DFT (PBE) predicts that Cd3SSeTe (Imm2) has a me* of 0.06 m0. PET-OMAD-S (machine-learned potential) gives GeSiN2O(001) (P2_1) (t_film = 14.4 Å) a specific surface energy of 1.56 J m-2. DFT (PBE) predicts that In3P2As(100) (Imm2) (t_film = 8.4 Å) has a conduction band minimum below the vacuum level of 3.69 eV. DFT (PBEsol) predicts that As substituting for S in NaInS2 (R-3m) (1 in 14) has a net magnetic moment of the simulation cell (spin only) of 0.999 μ_B and a maximum site-projected spin moment of 0.212 μ_B. DFT-LDA predicts that a slab model of the (100) surface of CoFe (t ≈ 8 Å, outermost Fe atoms replaced with Mn) has a magnetization M of 2.39 μ_B/atom. PBE+D3(BJ) gives silver replacing zinc in ordered Mg0.75Zn0.25O (Cmmm) (sublattice concentration 1/4) (remark: doubtful: it includes the strain energy of another functional's geometry) a substitution energy of 4.02 eV. r2SCAN meta-GGA predicts that a neutral H interstitial in KNa4Cl5 (Immm) (30-atom cell) has a net magnetic moment of the simulation cell (spin only) of 1 μ_B and a maximum site-projected spin moment of 0.348 μ_B. r2SCAN meta-GGA predicts that Ca3H2I4(100) (I4/mmm) (t_film = 8.9 Å) has an IP of 6.60 eV.